Calculated properties

compound, system, theory, remark, initial-state ΔBE(O 1s) vs. the O mean in the defect-free film [eV], change in the atom's initial-state O 1s binding energy on introducing the defect [eV]
reduced-density amorphous InGaZnO₄ (ρ = 5.53 g cm⁻³), "O atom (bonded to 1 In and 3 Zn; 3.86 Å from the defect) at an O vacancy holding one H (charge +1; as H on metal; the missing O was bonded to 1 Ga and 3 Zn; nearest metals Ga at 1.9 Å, Zn at 2.1 Å, Zn at 2.7 Å, Zn at 3.3 Å and Zn at 3.4 Å)", r²SCAN, "not checked against measurements; a learned potential made the glass; without the cell's charged background, about 0.2 eV higher per unit of positive charge; with the core hole its sign may differ", 0.46, 0.05
"amorphous mixed oxide of indium, gallium and zinc in the atomic proportions 2:3:1", "O atom (bonded to 2 Ga and 2 Zn; 2.54 Å from the defect) at an O vacancy holding two H (charge 0; as two H on metals; the missing O was bonded to 1 In and 2 Ga; nearest metals Ga at 1.8 Å, In at 2.1 Å, Ga at 2.5 Å, Zn at 3.3 Å and Ga at 3.4 Å)", r²SCAN, not checked against measurements; a learned potential made the glass; with the core hole its sign may differ, -0.14, -0.23